K2Cd2O3 in P21/c, neutral Cd vacancy, Cd-rich / r2SCAN / formation energy E_f: 4.24 eV
AgNaO in No. 139, neutral vacant oxygen site, O-rich / r2SCAN / formation energy E_f: 2.97 eV
sulvanite-type TaCu3S4, neutral vacant sulfur site, S-rich / r2SCAN / formation energy E_f: 4.16 eV
Ti6CuN4 in No. 166, neutral vacant nitrogen site, N-rich / r2SCAN / formation energy E_f: 3.73 eV
AgMg2AlSe4 in Pmn21, neutral Se vacancy, Se-rich / r2SCAN / formation energy E_f: 3.35 eV
Ni3O8 in No. 148, neutral vacant oxygen site, O-rich / r2SCAN / formation energy E_f: 1.00 eV
Sn2In6Pd in No. 38, neutral vacant indium site, In-rich / r2SCAN / formation energy E_f: 0.22 eV
Ru3W in No. 194, neutral vacant ruthenium site, Ru-rich / r2SCAN / formation energy E_f: 2.81 eV
Y2PbTe4 in No. 62, neutral vacant tellurium site, Te-rich / r²SCAN+rVV10 / formation energy E_f: 3.04 eV
NbS in No. 187, neutral vacant sulfur site, S-rich / r2SCAN / formation energy E_f: 2.78 eV
NbTi2O6 in No. 136, neutral vacant oxygen site, O-rich / r2SCAN / formation energy E_f: 5.91 eV
NaGeTe2 in No. 2, neutral vacant tellurium site, Te-rich / r²SCAN+rVV10 / formation energy E_f: 0.71 eV
GaMnRbF6 in No. 149, neutral vacant gallium site, Ga-rich / r2SCAN / formation energy E_f: 4.30 eV
V4TlO10 in No. 12, neutral vacant oxygen site, O-rich / r2SCAN / formation energy E_f: 2.32 eV
Be2Pt2Tb in No. 129, neutral vacant terbium site, Tb-rich / r2SCAN / formation energy E_f: 4.06 eV
magnetoplumbite-type Al12CaO19, neutral vacant aluminum site, Al-rich / r2SCAN / formation energy E_f: 11.29 eV
Rb2TeCl4 in No. 139, neutral vacant tellurium site, Te-rich / r²SCAN+rVV10 / formation energy E_f: 2.08 eV
SnPtTb in No. 189, neutral vacant terbium site, Tb-rich / r2SCAN / formation energy E_f: 3.65 eV
Pb2Cs2Se3 in No. 199, neutral vacant selenium site, Se-rich / r²SCAN+rVV10 / formation energy E_f: 2.25 eV
Mg2CdZnSe4 in I-42m, neutral Zn vacancy, Zn-rich / r2SCAN / formation energy E_f: 4.19 eV
Hf4InN3 in No. 194, neutral vacant indium site, In-rich / r2SCAN / formation energy E_f: 2.41 eV
Ag2Al2Te3S in C2, neutral Ag vacancy, Ag-rich / r²SCAN+rVV10 / formation energy E_f: 0.65 eV
BiSr3N in No. 221, neutral vacant nitrogen site, N-rich / r2SCAN / formation energy E_f: 2.51 eV
V2GeN in No. 194, neutral vacant nitrogen site, N-rich / r2SCAN / formation energy E_f: 2.94 eV